{"formula": "C3 Nb1 Ta2", "sg": "Immm", "case": "(0 0 1)-oriented surface, 18.9 Å thick film", "xc": "DFT-PBE", "remark": "doubtful: it includes the strain energy of another functional's geometry", "specific surface energy [J/m²]": 3.47}
{"formula": "cubic SrSnO3", "sg": "Pm-3m", "observed": "SrSnO3 (Pnma): band gap 4.0 eV (approximate value)", "xc": "WC", "calculated band-gap energy [eV]": 0.86}
{"formula": "Be24 Hf1 Mn1", "sg": "C2/m", "case": "neutral beryllium vacancy (VBe) (site 1 of 10), calculated in a cell of 26 atoms", "xc": "AM05", "density of states within about 0.4 eV of the Fermi energy [states/eV per atom]": 0.253, "spin polarization near EF [%]": 2.16, "total magnetic moment per cell [Bohr magnetons]": 2.507, "maximum local spin moment [Bohr magnetons]": 2.534}
{"formula": "Ni2 Pt1", "sg": "Immm", "case": "(1 0 0)-oriented surface, 6.7 Å thick film", "xc": "DFT-PBE", "mean nearest-neighbour distance [Å]": 2.492, "slab thickness between the outermost nuclei [Å]": 5.201, "closest atom–atom distance [Å]": 2.461}
{"formula": "Ge2 Si2 Ta1 W1", "case": "slab model of the (100) surface, ≈8-Å-thick layer with the outermost Ge substituted by Sn, indices in the ordered crystal's lattice basis", "xc": "PW91", "density of states within about 0.2 eV of the Fermi energy [states/eV per atom]": 0.575}
{"formula": "Cr1 Te2 Zn1", "sg": "R-3m", "case": "(11-20)-oriented surface, 7.9 Å thick film", "xc": "PET-OMat-S (machine-learned potential)", "remark": "not the ground state", "specific surface energy [J/m²]": 0.40}
{"formula": "L12 Ni3Fe", "sg": "Pm-3m", "case": "(111) surface, 4.1 Å film", "xc": "DFT-PBE", "remark": "doubtful", "density of states within about 0.2 eV of the Fermi energy [states/eV per atom]": 1.167, "spin polarization near EF [%]": -72.45}
{"formula": "C2 Si1 Ta1", "sg": "P3m1", "xc": "DFT-r2SCAN", "density of states within about 0.4 eV of the Fermi energy [states/eV per atom]": 0.389}
{"formula": "Al1 Ge2 Sb1 Te5", "sg": "P3m1", "case": "neutral lithium interstitial (Li_i), 36-atom supercell, elemental reference states", "xc": "PET-OMat-S (machine-learned potential)", "remark": "doubtful: it includes the strain energy of another functional's geometry", "E_form [eV]": -1.11}
{"formula": "Ga3 In1 S2 Se2", "sg": "P3m1", "case": "neutral indium vacancy (VIn), calculated in a cell of 32 atoms", "xc": "PBE+D3(BJ)", "mean radial displacement of the defect's first coordination shell (positive outward) [Å]": -0.377, "max. displacement of host atoms [Å]": 1.640}
{"formula": "spinel CdAl2S4", "case": "neutral cadmium vacancy (VCd), calculated in a cell of 28 atoms", "observed": "undoped CdAl2S4 (tetragonal, I-4): band gap 4.2 eV (approximate)", "xc": "DFT-HSE06", "remark": "doubtful: the moment doesn't fit the electron count, so bands are partly filled on this k-mesh", "calculated widest band gap in the vicinity of the Fermi level [eV]": 2.815, "calculated electronic gap between occupied and empty levels [eV]": 0.000, "total magnetic moment per cell [Bohr magnetons]": 1.001, "maximum local spin moment [Bohr magnetons]": 0.180}
{"formula": "Al3 Cu2 Ni1", "sg": "P-3m1", "xc": "PET-OMat-S (machine-learned potential)", "remark": "without LO-TO splitting", "highest phonon wavenumber at q = 0 (without LO–TO splitting) [cm-1]": 322}